* SiH2I adsorbed on Si-terminated tetragonal MoSi2(112) precovered with 1.8 C6H6 per nm², 1.65 nm² cell: rev-vdW-DF2 net Bader charge on the adsorbate -0.32 e, work function change on adsorption 0.15 eV, highest harmonic wavenumber of the adsorbate 2057 cm-1